Q: What does PBE+D3(BJ) give for a sheet of monoclinic TaSnS$_{2}$Se$_{2}$ (Pm, No. 6) (2L)?
A: The work function Φ is 5.42 eV.